r2SCAN gives Li3SrCrN3 (space group R-3) an average Bader charge of Li of 0.86 e, an average Bader charge of Sr of 1.46 e, an average Bader charge of Cr of 1.26 e and an average Bader charge of N of -1.77 e.
r2SCAN predicts that AuSn₃Sr₂ (space group Cm) has an average Bader charge of Sr of 1.35 e, an average Bader charge of Au of -1.20 e and an average Bader charge of Sn of -0.50 e.
r2SCAN predicts that InSnY (space group Cmcm) has an average Bader charge of Y of 1.51 e, an average Bader charge of In of -0.37 e and an average Bader charge of Sn of -1.13 e.
r2SCAN predicts that Y3ScZn4 (space group R-3m) has an average Bader charge of Y of 1.49 e, an average Bader charge of Sc of 1.43 e and an average Bader charge of Zn of -1.47 e.
r2SCAN+rVV10 predicts that C₈H₇CuO₂S (space group Pc) has an average Bader charge of Cu of 0.49 e, an average Bader charge of H of 0.07 e, an average Bader charge of C of 0.23 e, an average Bader charge of O of -1.19 e and an average Bader charge of S of -0.42 e.
r2SCAN predicts that Fe₈HfNb₃ (space group P3m1) has an average Bader charge of Hf of 1.40 e, an average Bader charge of Nb of 0.80 e and an average Bader charge of Fe of -0.47 e.
r2SCAN+U gives Li5Fe5Ti2O12 (space group C2) an average Bader charge of Li of 0.90 e, an average Bader charge of Fe of 1.52 e, an average Bader charge of Ti of 2.34 e and an average Bader charge of O of -1.40 e.
r2SCAN+U+rVV10 predicts that Cl₈HgMn₃ (space group R3̄m) has an average Bader charge of Hg of 0.95 e, an average Bader charge of Mn of 1.45 e and an average Bader charge of Cl of -0.66 e.